| Formula | Space group | Method | Net magnetic moment [μB per atom] |
|---|---|---|---|
| BeCo₃Si₂ | P3̄m1, #164 | DFT-PBE | 0.22 |